Simulation summary

La2ZnCoO6 [R-3] was studied in HSE06, where its theoretical least direct gap equals 2.48 eV.
ε-Bi2O3 [Pccn] was studied in GW (G0W0 from r2SCAN), where its theoretical band gap equals 3.63 eV. As measured, Bi2O3 (P21/c) has a band gap of 2.8 eV (approximate).
Nb3P6TeO24 [R3] was studied in r2SCAN, where its electrons per atom (filled shells, Te 5p) equals 1.5, its band centre from the valence band top (filled shells, Te 5p) equals -9.07 eV, its electrons per atom (filled shells, O 2p) equals 4.9 and its band centre from the valence band top (filled shells, O 2p) equals -6.17 eV.
Within r2SCAN, Ag3Zn2Ga4 [P3m1] is found to have a width of hyperbolic range of 0.00 eV and a mean interband ε2 from 800 to 2500 nm of 72.